Simulation summary

Li3AgRe4O8F16 (space group Pmm2) was studied in r²SCAN+rVV10, where its E_form equals -2.3 eV per atom.